First-principles data

| formula | system | method | remark | common logarithm of the zero-point-corrected back-reaction rate in s⁻¹ at 125 °C | common logarithm of the zero-point-corrected back-reaction rate in s⁻¹ at 400 °C |
|---|---|---|---|---|---|
| near-interfacial oxygen vacancy in the HfO$_{2}$/Ge(001) system | 1.2 Å into the amorphous HfO2 from interface 1, the upper (001) face of Ge against HfO2, total charge +1, reaction: H in the O vacancy → the vacancy + H on a nearby anion | r²SCAN + transition-state theory with a kT/h prefactor | one path at one site in one model; the products have a lower arrangement; not checked against measurements | 9.8 | 11.3 |